DFT results

Formula	Symmetry	Theory	Mean atomic volume [Å^3/atom]
K2NiF4-type Sr2FeO4	-	r²SCAN	13.0
P6 Pb2 Pd21	Fm-3m	OFR2	15.1
Pb5Bi2S8	Cmcm	r²SCAN	26.5
Cd16 Hg16 O31 Te1	Cm	r²SCAN	16.8
Pd2TiIn	Fm-3m	r²SCAN	16.4
Tm2MgS4 thiospinel	-	r²SCAN	23.8
Al1 Mg4 Sc3	Immm	r²SCAN	21.9
S2 Se1 Zr2	Fddd	r²SCAN	21.5
F48 Ga7 Ru1 Ti8	P-1	HSE	13.7
Pd3 Se2	R32	r²SCAN	18.9
ordered Sn0.5Ge0.5O2	Cmmm	r²SCAN	10.7
Sc2GeO5	C2/c	r²SCAN	12.5
S1 Si1 Te1	P-1	r2SCAN+rVV10	29.9
Co1 Sn4	Ccce	r²SCAN	22.4
ScZr	P-6m2	r²SCAN	24.0
Ga2 Rh2 Sr1	Fddd	r²SCAN	20.4